Computed values

Task: estimate the r2SCAN with HSE06 band edges result for a Ni-on-Zn substitution (Ni_Zn) in ZnAl2GeN4 (I-42m, #121) (in equilibrium with the phases into which the crystal would decompose) (remark: further charges may be stable).
Answer: formation energy in the +2 charge state with the Fermi level at the valence band maximum 2.22 eV, formation energy in the +1 charge state with the Fermi level at the valence band maximum 1.29 eV, formation energy in the 0 charge state with the Fermi level at the valence band maximum 2.72 eV, formation energy in the -1 charge state with the Fermi level at the valence band maximum 6.19 eV and formation energy in the -2 charge state with the Fermi level at the valence band maximum 10.99 eV

Task: estimate the r²SCAN result for the (0 0 1) facet of DyCuSb2 (P4/nmm, #129) (outermost layer half a plane of Sb, subsurface Dy).
Answer: WF 4.80 eV

Task: estimate the r2SCAN+rVV10 with HSE06 band edges result for a Si-on-Ga substitution (Si_Ga) in CuAu-I ordered InGaAs2 (in the growth that favours it most).
Answer: formation energy in the +1 charge state with the Fermi level at the valence band maximum -0.20 eV and formation energy in the 0 charge state with the Fermi level at the valence band maximum 0.50 eV

Task: estimate the HSE result for the (010) surface of Bi2NiMnO6 (P21/c) (ending in O over O, from the bulk band edges).
Answer: ionization energy 6.22 eV